HSE06-D3(BJ) on r²SCAN+rVV10 geometries gives a parallel bilayer of CdCl2 on GaSe midway between AbbA BcA and AbbA CaB stacking (stacking order: bottom → top, anions: uppercase, in-plane lattices: strained to match) (remark: not checked against measurements; sensitive to the layer spacing, which this method didn't relax) an interlayer sliding energy relative to the AbbA BcA registry of 15.35 meV per unit cell.